With r²SCAN, we obtain for bismuth metasilicate [Cmc2₁] a computed derivative of the energy gap with respect to ln V of -1.35 eV, a dE_g/dP of 18.0 meV per GPa and a computed direct-gap volume deformation potential a_V of -1.35 eV.

With r²SCAN, we obtain for CaSiTeO6 [P312] a computed derivative of the energy gap with respect to ln V of -4.69 eV, a dE_g/dP of 40.2 meV per GPa and a computed direct-gap volume deformation potential a_V of -5.52 eV.

With r²SCAN, we obtain for bixbyite lutetia a computed derivative of the energy gap with respect to ln V of -2.40 eV, a dE_g/dP of 14.7 meV per GPa and a computed direct-gap volume deformation potential a_V of -2.40 eV.

Calculations on Gd₃CuO₆ [P1̄] with r2SCAN+U yield a computed derivative of the energy gap with respect to ln V of -1.46 eV, a dE_g/dP of 11.2 meV per GPa, a computed direct-gap volume deformation potential a_V of -2.14 eV and a relative change in magnetic moments Δm/m at ΔV/V = +1% of 0.02 %.